1. orthorhombic RbH2OF [Pnma, no. 62], (010) surface plane, 8.3 Å thick: HSE06 hybrid DFT theoretical minimum direct band gap 6.871 eV
2. orthorhombic PbTe2 [Pnnm, no. 58], (001) surface plane, 9.5 Å thick: rev-vdW-DF2 theoretical minimum direct band gap 0.567 eV
3. trigonal P2WO8 [P-3m1, no. 164], ultrathin sheet, thickness of 2 layers: r²SCAN+rVV10 theoretical minimum direct band gap 1.985 eV
4. orthorhombic SiSn [Pmna, no. 53], (100) surface plane, slab thickness 8.3 Å, H-passivated: HSEsol+SOC theoretical minimum direct band gap 1.260 eV
5. orthorhombic CsHg2GaTe4 [I222, no. 23], (001) surface plane, 4.7 Å thick: HSE06 hybrid DFT theoretical minimum direct band gap 2.828 eV
6. Ba2MgAsSb, (100)-cut slab, approximately 10 Å thick, indexed in the ordered unit cell, with Sr on the outermost Ba sites: r2SCAN meta-GGA theoretical minimum direct band gap 1.057 eV
7. tetragonal Ba2Sr2P2O [I4/mmm, no. 139], (100) surface plane, 9.6 Å thick: sX-LDA theoretical minimum direct band gap 0.837 eV
8. monoclinic YScO4 [Cm, no. 8], (010) surface plane, 8.9 Å thick: HSE06 hybrid DFT theoretical minimum direct band gap 3.980 eV
9. tetragonal AlB2P2As [I-4m2, no. 119], (100) surface plane, 3.4 Å thick: HSE12 theoretical minimum direct band gap 2.460 eV
10. tetragonal BeTl2SiTe4 [I-42m, no. 121], (100) surface plane, 12.5 Å thick: r2SCAN meta-GGA theoretical minimum direct band gap 0.920 eV
11. monoclinic Bi2Se3 [P2_1/m, no. 11], (100) surface plane, 7.2 Å thick: HSEsol theoretical minimum direct band gap 1.666 eV [measured: bulk Bi2Se3 (R-3m): band gap 0.3 eV (298 K)]
12. monoclinic InGaSe3 [P2_1/m, no. 11], ultrathin sheet, thickness of 4 layers: HSE12 theoretical minimum direct band gap 2.060 eV
13. monoclinic Mg2Nb2O7 [C2/m, no. 12], (010) surface plane, 4.4 Å thick: N12-SX theoretical minimum direct band gap 5.455 eV
14. orthorhombic Y2Se3 [Fddd, no. 70], (001) surface plane, 12.1 Å thick: SG4 theoretical minimum direct band gap 1.765 eV
15. tetragonal GaAl4As3Sb2 [I-4m2, no. 119]: r²SCAN+D3(BJ)-ATM+SOC theoretical minimum direct band gap 1.106 eV
16. monoclinic CdClI [P2_1/m, no. 11], ultrathin sheet, thickness of 3 layers: HSE06+D3 theoretical minimum direct band gap 3.666 eV
17. monoclinic In2AlP3 [Cm, no. 8], (010) surface plane, 6.1 Å thick: HSE12 theoretical minimum direct band gap 1.601 eV
18. rhombohedral RbNbCl6 [R-3, no. 148]: DFT-LDA theoretical minimum direct band gap 2.319 eV
19. monoclinic BiTeS [C2/m, no. 12], (001) surface plane, 11.3 Å thick: HSE06 hybrid DFT theoretical minimum direct band gap 0.998 eV
20. orthorhombic MgCd2Zn2S5 [Imm2, no. 44], (010) surface plane, 7.9 Å thick: DFT (PBEsol) theoretical minimum direct band gap 2.061 eV
21. BaCaZnAs2 [Cmc21], (110) surface, 8.4 Å film: HSE06 hybrid DFT theoretical minimum direct band gap 1.718 eV
22. Ca3SnSe4 [P4/mmm]: HSE03 theoretical minimum direct band gap 0.599 eV
23. trigonal Cd5ZnSe6 [P31m, no. 157], (10-10) surface plane, 19.1 Å thick: DFT-LDA theoretical minimum direct band gap 0.932 eV
24. monoclinic ScBiO3 [P2_1/c, no. 14], (001) surface plane, 3.8 Å thick: r2SCAN meta-GGA theoretical minimum direct band gap 4.539 eV
25. trigonal ScAgSe2 [P-3m1, no. 164], (10-10) surface plane, 13.4 Å thick: DFT (PBEsol) theoretical minimum direct band gap 0.630 eV
26. In4AlP4Sb [Cm], (11-20) surface, 6.3 Å film: r2SCAN meta-GGA theoretical minimum direct band gap 0.727 eV
27. Na2TlPS4 [I-42m], (100) surface, 14.1 Å film: HISS+SOC theoretical minimum direct band gap 3.421 eV
28. rhombohedral PtS2 [R-3m, no. 166]: HSEsol theoretical minimum direct band gap 1.840 eV, hole effective mass (harmonic mean over directions) 1.250 m_e
29. orthorhombic Sr3As2 [Immm, no. 71], (010) surface plane, 8.9 Å thick: r2SCAN meta-GGA theoretical minimum direct band gap 0.404 eV
30. tetragonal RbSrCl2Br [P4/mbm, no. 127], (100) surface plane, 7.6 Å thick: evGW0@r²SCAN (remark: doubtful) theoretical minimum direct band gap 8.393 eV
31. CdSnSb2, (110)-cut slab, film thickness ~14 Å: vdW-DF3-opt2 theoretical minimum direct band gap 0.387 eV
32. triclinic BaIrO5 [P-1, no. 2], (001) surface plane, 13.2 Å thick: HSE12s (remark: doubtful) theoretical minimum direct band gap 0.411 eV